* IrSi2 in Fm-3m: r2SCAN area fraction of {100} facets in the Wulff shape 0.0 %
* face-centered cubic Rh: r2SCAN area fraction of {100} facets in the Wulff shape 10.8 %
* InNbO4 in P2/c, face: (1 0 0): r²SCAN+rVV10 area fraction of {100} facets in the Wulff shape 0.0 %
* Ca3Ir4Ge4 in I-43m: r2SCAN area fraction of {100} facets in the Wulff shape 1 %
* Sc4Sn3 in I-43d: r²SCAN+rVV10 area fraction of {100} facets in the Wulff shape 12.6 %
* PbSi7 in P-43m: r²SCAN+rVV10 area fraction of {100} facets in the Wulff shape 12.8 %